{"compound": "one CH4 molecule interacting with a free-standing graphene sheet with a naphthalene-shaped ten-atom vacancy whose 8 edge atoms are each bonded to one H atom", "method": "transition-state theory on HSE06-D3(BJ) on r²SCAN+rVV10 geometries", "remark": "not checked against measurements; rough, by a factor of ten or more; no tunnelling", "log10 of the permeation rate per pore in s⁻¹ from the gas at 1 bar and 25 °C": -3.9, "log10 of the permeation rate per pore in s⁻¹ from the gas at 1 bar and 400 °C": 2.1}